Calculated properties

Calculations on Cu incorporated on the Mo sublattice in 3R-MoS2 with hybrid DFT (HSE06) yield a shortest Cu–S bond length, q = 0 of 2.30 Å, an off-center displacement of Cu (charge state 0) of 0.41 Å, a shortest Cu–S bond length, q = -1 of 2.29 Å, an off-center displacement of Cu (charge state -1) of 0.42 Å, a shortest Cu–S bond length, q = -2 of 2.28 Å and an off-center displacement of Cu (charge state -2) of 0.55 Å.